Calculated properties

The As–As complex (As_N–As_N) in GaN (gallium nitride) (μ_tot(q = +2) = 0 μB, μ_tot(q = +1) = 1 μB) was studied in DD-r²SCAN, where its trap level Et − Ev (2+/+) equals 1.24 eV and its trap depth Ec − Et (2+/+) equals 2.45 eV.